Formula; Space group; Case; Method; Remark; Result; expt.
2H-tungsten diselenide; -; +1.12% [11-20]/[1-100] shear strain; r2SCAN meta-GGA; -; computed bandgap 1.14 eV; WSe2 (P63/mmc): band gap = 1.2 eV (n-type)
LiBa4Ta3O12; Im-3m, no. 229; -; WC; doubtful: it includes the strain energy of another functional's geometry; formation energy from the elements -3.18 eV atom⁻¹; -
GeBi2Te4; R-3m, no. 166; uniaxial [11-20] strain of -3.6%; rVV10; -; "hole effective mass (harmonic mean over directions) 0.114 m0; ΔE vs. the undeformed cell 7.466 meV/atom; uniaxial stress (tension positive) -1.977 GPa"; -
NiPd4In; Cmmm, no. 65; -; r2SCAN+rVV10; -; "DOS within ~0.2 eV of EF 0.661 states/eV per atom; spin polarization near the Fermi level -46.10 %; highest spin moment of any atom 0.859 Bohr magnetons"; -